Calculated properties

Mn<sub>2</sub>VGa (space group Fm-3m, No. 225) by r2SCAN meta-GGA (remark: metallic, and in good metals electrons carry most of the heat) -> bulk over shear modulus 1.54, longitudinal sound speed 5.28 km/s, transverse sound speed 3.12 km/s, mean sound speed 3.45 km/s, Debye temperature 428 K, minimum lattice thermal conductivity 1.1 W/(m K)